First-principles data

Compound & Symmetry & Theory & Calculated energy band gap [eV] \\
\hline
Ge2SiO6 & #162 & r2SCAN & 3.14 \\